K1 O6 Pb2 Ru1 [#14] / hybrid DFT (HSE06) / magnetic moment 0.14 μB/atom
ordered PuAs₀.₅P₀.₅ [#123] / PBEsol+SOC / magnetic moment 2.24 μB/atom
TaSiP, (100) film, about 8 Å thick (on the ordered crystal's own axes), with V for the outermost Ta / DFT (r2SCAN) / magnetic moment 0.16 μB/atom
Ba2 Mn1 O6 U1 [#225] / DFT (r2SCAN) / magnetic moment 0.50 μB/atom
CoPt2Cu [P4/mmm] / HLE17 / magnetic moment 0.63 μB/atom
Ag1 Al1 Cu1 Mn1 [#216] / DFT (LDA) / magnetic moment 0.89 μB/atom
Au1 Ni1 Pd2 [#166] / AM05 / magnetic moment 0.31 μB/atom
Co3 Cr1 Sc2 [#12] / DFT (PBEsol) / magnetic moment 0.58 μB/atom
Au8 V1 [#139] / DFT (PBEsol) (remark: not the ground state) / magnetic moment 0.32 μB/atom
La1 Mn2 N1 Si1 [#63] / DFT (PBEsol) (remark: not the ground state) / magnetic moment 0.48 μB/atom
(010)-oriented double perovskite LiLa₂ReO₆ surface, 5.7 Å slab / DFT (PBEsol) / magnetic moment 0.00 μB/atom
(110)-oriented Fe4 Ni1 Pt1 surface [#47], 4.2 Å slab / DFT (PBEsol) (remark: doubtful) / magnetic moment 2.13 μB/atom